Computed values

AuBrI2Rb [P-1] was studied in HSEsol (remark: doubtful: it includes the strain energy of another functional's geometry), where its ΔE_mix vs. C2/m RbAuI3 and C2/m RbAuBr3 equals 5.201 meV/atom.
AuBr2IRb [P-1] was studied in MS2 (remark: doubtful: it includes the strain energy of another functional's geometry), where its ΔE_mix vs. C2/m RbAuI3 and C2/m RbAuBr3 equals -2.977 meV/atom.
Within MS2, Rb2Au2IBr5 [P1] (remark: doubtful: it includes the strain energy of another functional's geometry) is found to have a ΔE_mix vs. C2/m RbAuI3 and C2/m RbAuBr3 of -2.804 meV/atom.